DFT results

orthorhombic Ag₃Cu₃Sn₂ in Pmm2, no. 25, neutral vacancy on the Sn sublattice (V_{Sn}) (site 2 of 2), -0.75% biaxial epitaxial strain on (100) (ordered-phase indexing), 32-atom simulation cell by DFT-r2SCAN -> density of states within about 0.4 eV of the Fermi level 0.268 states/eV per atom
Sn2GeSe6 in R-3, sheet, 2 layers by DFT (LDA) -> ionization potential 6.01 eV